Simulation summary

Y2TeS2 (Immm), hole-type charge carriers by r2SCAN + SOC → Seebeck coefficient at 600 K (doping 1e+18 per cm³) 676 μV/K, Seebeck coefficient at 600 K (doping 1e+19 per cm³) 479 μV/K, Seebeck coefficient at 600 K (doping 1e+20 per cm³) 294 μV/K, Seebeck coefficient at 600 K (doping 1e+21 per cm³) 139 μV/K